Computed values

At the r2SCAN+U level, PtCuO2 (Pmna) shows a K0 of 182 GPa.
At the r2SCAN+rVV10 level, Sn2Zn2Sb3As (C2) shows a K0 of 53 GPa.
According to r2SCAN+rVV10, FeHfLiAs (F-43m) has a K0 of 156 GPa.
According to r2SCAN, RuRe2B6 (Cmcm) has a K0 of 341 GPa.
At the r2SCAN level, MnCrSi4 (P6222) shows a K0 of 195 GPa.
At the r2SCAN+rVV10 level, Sn2HfSeS3 (Pnma) shows a K0 of 35 GPa.
At the r2SCAN+U level, FeScB2O6 (R-3) shows a K0 of 186 GPa.
According to r2SCAN, Al2GeAs (P-4m2) has a K0 of 65 GPa.
According to r2SCAN+rVV10, InS (P63/mmc) has a K0 of 32 GPa.
According to r2SCAN+rVV10, CsDyBi2Se5 (Pnma) has a K0 of 33 GPa.
At the r2SCAN+U level, W2HfO8 (C2/c) shows a K0 of 69 GPa. When W2HfO8 (α, P213) is measured, the bulk modulus is 69 GPa (298 K).
According to r2SCAN+U, MoCrSiO6 (P42nm) has a K0 of 269 GPa.
According to r2SCAN+U, CuMgS2O8 (P21/c) has a K0 of 68 GPa.
According to r2SCAN, AlB2 (Cmcm) has a K0 of 172 GPa. Experimentally, AlB2 (P6/mmm) has a bulk modulus of 170 GPa.
According to r2SCAN+rVV10, CdHgTe2 (P-4m2) has a K0 of 43 GPa.
At the r2SCAN level, Mn3TiAs4 (P63/mmc) shows a K0 of 70 GPa.
At the r2SCAN level, ZnGa2GeN4 (Pmn21) shows a K0 of 192 GPa.
According to r2SCAN, AlGeF5 (P212121) has a K0 of 29 GPa.
At the r2SCAN+rVV10 level, SnTi3O8 (Immm) shows a K0 of 233 GPa.
At the r2SCAN+U level, TiCuO3 (Ibca) shows a K0 of 192 GPa.
At the r2SCAN+U level, VCuO3 (R3c) shows a K0 of 139 GPa.
At the r2SCAN+rVV10 level, SnCs5P3 (P21/c) shows a K0 of 20 GPa.
According to r2SCAN+rVV10, Sr4ONH2 (R-3m) has a K0 of 47 GPa.
At the r2SCAN level, ThCr2Si2-type Co2ScSi2 shows a K0 of 172 GPa.
At the r2SCAN level, ScTiN2 (Fd-3m) shows a K0 of 255 GPa.
At the r2SCAN+rVV10 level, AlMg6LiO8 (Fm-3m) shows a K0 of 168 GPa.
At the r2SCAN level, MgLi6Cl8 (P-42m) shows a K0 of 21 GPa.
At the r2SCAN level, Sc7B8O3 (R-3m) shows a K0 of 193 GPa.
At the r2SCAN+rVV10 level, SnK2Cl2F2 (Pnma) shows a K0 of 21 GPa.
According to r2SCAN, V2CAs MAX phase has a K0 of 216 GPa.
According to r2SCAN+rVV10, Sn2In4Cd2AsP7 (Cm) has a K0 of 68 GPa.
According to r2SCAN, PtS (P42/m) has a K0 of 159 GPa.